DFT results

We ran PBEsol on a neutral vacant K site in KC₂N₂I (C2/m) (24-atom cell, from the pure elements) and found that its E_form is 5.04 eV.
We ran r²SCAN on a (11-20) film of Ir2CoAl (about 8 Å thick, with Cu for the outermost Al) (remark: doubtful) and found that its electron work function is 4.78 eV.